- CaCoGe2Ni [I-4m2, tetragonal], neutral germanium self-interstitial (Ge_i), 25-atom cell, from the pure elements: DFT-PBEsol formation energy 2.86 eV
- Ga2PtRhTi2 [P-6m2, hexagonal], neutral gallium-on-titanium antisite defect (GaTi), 36-atom cell, from the pure elements: DFT-PBEsol formation energy 1.31 eV
- Au3InZr4 [P4/mmm, tetragonal], neutral indium-on-zirconium antisite defect (InZr), 32-atom cell, from the pure elements: DFT-HSE06 (remark: doubtful: it includes the strain energy of another functional's geometry) formation energy 0.14 eV
- Pb2SeTe [Pmmn, orthorhombic], neutral lead self-interstitial (Pb_i), 32-atom cell, from the pure elements: PET-MAD-S 1.6 (machine-learned potential) formation energy 1.94 eV
- Ge2Si3Sn3 [P3m1, trigonal], neutral silicon vacancy (VSi) (site 3 of 3), 32-atom cell, from the pure elements: PET-OMat-S (machine-learned potential) formation energy -0.49 eV
- AlInN4Y2 [Pm, monoclinic], neutral yttrium vacancy (VY) (site 1 of 2), 32-atom cell, from the pure elements: DFT-HSE06 (remark: doubtful: it includes the strain energy of another functional's geometry) formation energy 10.08 eV
- Al4Ga3P7 [R3, rhombohedral], neutral gallium vacancy (VGa), 28-atom cell, from the pure elements: DFT-r2SCAN formation energy 4.93 eV
- As4PSe3Y8 [R-3m, rhombohedral], neutral phosphorus-on-arsenic antisite defect (PAs) (site 1 of 2), 32-atom cell, from the pure elements: DFT-HSE06 (remark: doubtful: it includes the strain energy of another functional's geometry) formation energy -0.04 eV